Task: estimate the r²SCAN+rVV10 result for LiPtI4 (space group P21/c).
Answer: distance between the nearest platinum and iodine atoms 2.67 Å and distance between the nearest lithium and iodine atoms 2.87 Å

Task: estimate the r2SCAN result for MgRhZn (space group Amm2, no. 38).
Answer: ε1 at 633 nm -5.1 and absorptive part ε2 of the complex permittivity for 633 nm light 18

Task: estimate the r²SCAN+rVV10 result for Br5HgTl (space group C2/c, no. 15).
Answer: EFG Vzz (Tl) 13.3 ×10²¹ V/m² and Tl-site field-gradient asymmetry parameter 0.95

Q: What does r2SCAN give for FeCo4Ge (space group C2/m)?
A: The ρλ along the worst axis is 16.0 ×10⁻¹⁶ Ω m² and the current spin polarization is 66 %.